With DFT (LDA), we obtain for the (100) surface of AgCuHgSiS4 (I-4) (13.8 Å film) a work function of 5.72 eV.
With DFT (r2SCAN), we obtain for Ta₂NbW₃ (No. 65) a density of electronic states g(E) within roughly 0.4 eV on either side of the Fermi level of 0.734 states/eV per atom.
Calculations on the NaCl-type plutonium antimonide(001) surface (9.2 Å thin film) with optB86b-vdW (remark: doubtful: it includes the strain energy of another functional's geometry) yield an E_surf of 0.89 J/m^2.
With r2SCAN+rVV10, we obtain for a sheet of MnTe2S6 (C2/m) (1 layer) a mean NN distance of 2.426 Å, an out-of-plane distance between the outermost atoms of 3.019 Å, an a-axis length of 3.615 Å and a cell parameter along the b axis of 19.70 Å.
With DFT (r2SCAN), we obtain for a sheet of CdCl2-type CoCl2 (R-3m) (3 layers) an electron affinity (EA) of 5.32 eV.
With HISS, we obtain for Ba₃IrO₆ (No. 12) (remark: not the ground state) a largest single-site spin moment (m_max) of 1.598 Bohr magnetons.
With DFT (PBEsol), we obtain for the Mo₂Co₃Si₄(010) surface (No. 44) (17.3 Å thin film) a density of electronic states g(E) within roughly 0.2 eV on either side of the Fermi level of 0.453 states/eV per atom.
Calculations on Ta₂NbWRu₂ (No. 65) with PET-OMAD-S (machine-learned potential) yield a Hill-averaged shear modulus G_H of 95.59 GPa, a VRH Young's modulus of 253.7 GPa, a Poisson's ratio (Voigt–Reuss–Hill average) of 0.327, a longitudinal sound velocity v_l (polycrystalline) of 5.030 km s⁻¹, a shear sound speed (polycrystalline) of 2.550 km s⁻¹ and a θ_D from elastic constants of 338.9 K.
With r2SCAN+SOC, we obtain for the V₆W₅Mo(001) surface (No. 71) (6.4 Å thin film) a density of electronic states g(E) within roughly 0.2 eV on either side of the Fermi level of 1.052 states/eV per atom.
With r2SCAN+rVV10, we obtain for the PdCu₄(010) surface (No. 12) (7.3 Å thin film) an E_surf of 2.01 J/m^2.
Calculations on La₁₂PdAuIn₄ (No. 189) with DFT (r2SCAN) yield a formation enthalpy of -0.50 eV per atom.
With DFT (PBEsol), we obtain for the Sr₂Ag₂NiO₂Se₂(100) surface (No. 139) (7.9 Å thin film) a work function of 3.30 eV.
With PET-MAD-S 1.6 (machine-learned potential), we obtain for the ZrInAl₂(100) surface (No. 119) (8.0 Å thin film) an E_surf of 1.58 J/m^2.
With DFT (PBEsol), we obtain for the Co₂PtNi₂(101̄1) surface (No. 166) (8.9 Å thin film) a work function of 4.92 eV.
With HISS, we obtain for the point defect Vac_Au⁰ (5-fold site) in Y₂PdAu₃Ga₄ (No. 115) (30 atoms/cell) a density of electronic states g(E) within roughly 0.4 eV on either side of the Fermi level of 0.385 states/eV per atom.
Calculations on the Zn₃Se₂Te(010) surface (No. 9) (18.4 Å thin film) with DFT (r2SCAN) yield an electron affinity (EA) of 3.71 eV.